DFT results

formula, symmetry, case, method, remark, result, experiment
ZrTiN, Pmn2₁, -, PET-OMat-S (machine-learned potential), -, Hill shear modulus 106.5 GPa; VRH-averaged elastic modulus E 266.4 GPa; Hill-averaged Poisson ratio 0.251; vL (polycrystal) 7.359 km s⁻¹; transverse wave speed cT in a polycrystalline solid 4.246 km s⁻¹; Debye temperature ΘD from the average sound velocity 577.6 K, -
face-centered cubic cobalt, -, "(111) slab, 12.2 Å slab", PBE, -, E_vac − EF 5.02 eV, "Co (fcc, Fm-3m): work function 5 eV"
ZnSnAs2, P3m1, "neutral Sn vacancy, 36-atom cell, from the pure elements", PET-OMat-S (machine-learned potential), -, E_f 2.76 eV, -
HfTiS₂Se₂, Pm, "2D form, 1L nanosheet", LDA, doubtful: it includes the strain energy of another functional's geometry, formation energy -1.34 eV/atom, -
CuPt-ordered GaInAs₂, R3m, "neutral In vacancy (V_In), 28-atom supercell, referenced to the pure elements", PBEsol, -, E_f 2.85 eV, -
ScCu2InO4, C2/m, -, LDA, doubtful, mh* (harmonic average over directions) 3.346 m_0, -
potassium nitrate phase IV, Pnma, "(010) slab, 7.9 Å slab", HSE06, -, electron affinity (EA) 3.06 eV, -
sodium orthovanadate, I-42m, "(100) slab, 7.5 Å slab", r²SCAN, -, calculated minimum direct band gap 2.631 eV, -
MoReSe₂S₂, -, 2D form, r²SCAN, doubtful: it includes the strain energy of another functional's geometry, formation energy -0.56 eV/atom, -
Ni₂In₃, P-3m1, "(0001) slab, 5.2 Å slab", LDA, -, E_vac − EF 4.55 eV, -
cubic tin monophosphide, -, -, PET-OMAD-S (machine-learned potential), -, Hill shear modulus 43.33 GPa; VRH-averaged elastic modulus E 109.7 GPa; elastic stiffness c11 175.2 GPa; elastic stiffness c12 29.45 GPa; elastic stiffness c44 30.16 GPa; Hill-averaged Poisson ratio 0.266, -
IrSeTe, R3, "neutral Te vacancy (V_Te) (site 1 of 2), periodic cell with 24 atoms", PBE, -, density of states within about 0.4 eV of the Fermi energy 0.570 states/eV per atom, -
IrCoSi₂, P2₁, "(001) slab, 13.7 Å slab", PBEsol, -, surface energy σ 1.83 J/m2, -
W2SSe3, P3m1, "P substituting for S, 1 in 4", PBE+D3(BJ), -, energy of substitution 1.63 eV, -
GeSi₃, Pmc2₁, "(010) slab, H-terminated 20.1 Å slab", SCAN, -, electron affinity (EA) 3.72 eV, -
ScAl2InO6, R3, "neutral Al vacancy (site 2 of 2), 40-atom cell, from the pure elements", RPBE, doubtful: it includes the strain energy of another functional's geometry, E_f 11.73 eV, -